Heusler InMnNi2(111) slab | r2SCAN | surface energy γ 1.74 J/m²
B2MnTi2(301) slab (P4/mbm, #127), spin-unpolarized | r2SCAN | surface energy γ 3.35 J/m²
AgBSe2 (Cc), (001) surface | r2SCAN+rVV10 | surface energy γ 0.38 J/m²
NbO4Zr(001) slab (C2/m, #12) | r2SCAN+rVV10 | surface energy γ 1.02 J/m²
Hg2Sr5(100) slab (C2/c, #15) | r2SCAN | surface energy γ 0.43 J/m²
Cu2MgSiSe2S2 (C2), (11-1) surface | r2SCAN | surface energy γ 0.48 J/m²
Cu2MgSe4Si(001) slab (I-42m, #121) | r2SCAN (remark: may be polar) | surface energy γ 1.12 J/m²
ScHf5N5 (C2/m), (010) surface | r2SCAN | surface energy γ 1.68 J/m²
Cu3GaSe4Tl2(010) slab (C222, #21) | r2SCAN+rVV10 (remark: may be polar) | surface energy γ 0.61 J/m²
α-trimagnesium dibismuthide(01-12) slab (P-3m1, #164) | r2SCAN+rVV10 | surface energy γ 0.51 J/m²
Ba2OTe(001) slab (P4/nmm, #129) | r2SCAN | surface energy γ 0.10 J/m²
Al5As3S3(110) slab (Pmm2, #25) | r2SCAN | surface energy γ 0.89 J/m²
keithconnite (Pd20Te7), (11-23) face | r2SCAN | surface energy γ 0.94 J/m²
ordered Cd0.5Zn0.5SiAs2(100) slab (I-4, #82) | r2SCAN+rVV10 | surface energy γ 0.91 J/m²
O7Sc2Ti2(13-1) slab (C2/m, #12) | r2SCAN+U+rVV10 | surface energy γ 1.33 J/m²
Co4GaGe3(10-11) slab (R3, #146) | r2SCAN | surface energy γ 1.41 J/m²